Within HSE06-D3(BJ)//r2SCAN+rVV10, the reaction O-SiMe2(NMe2)* + H2 → O-SiHMe2* + HNMe2 (co-reactant's ligand exchange; following O-H* + SiMe2(NMe2)2 → O-SiMe2(NMe2)* + HNMe2; the grafted Si is bonded to one O of the surface) on hydroxylated α-cristobalite SiO2(101) with 4.9 single silanols per nm² (1.63 nm² supercell) (remark: not checked against measurements) is found to have an adsorption energy prior to reaction, negative for binding of -0.09 eV, a reaction energy from separated reactants to separated products of 0.87 eV, a reaction energy to the adsorbed product state, referenced to the separated reactants, before desorption of 0.61 eV and a desorption energy of the gaseous product of 0.26 eV. Within ωB97M-V//r2SCAN+rVV10, the etch step (*Si)3SiF + ClF(g) → (*Si)2SiF2 + *SiCl (ClF breaking the Si-Si back bond) on Si(111) with a full layer of F, one on each top Si atom (1.15 nm² supercell) (remark: not checked against measurements) is found to have a pre-reaction adsorption energy, negative for a bound state of -0.14 eV.